First-principles data

At the DFT (PBEsol) level, ordered Cs0.5K0.5SbO2 in C2, no. 5 (remark: doubtful: it relaxed to a cell whose proportions differ from the given one's by over 8%) shows a formation energy of -1.53 eV/atom.
At the DFT (PBEsol) level, Cu2CdGeS3Se in Cm, no. 8 shows a formation energy of -0.41 eV/atom.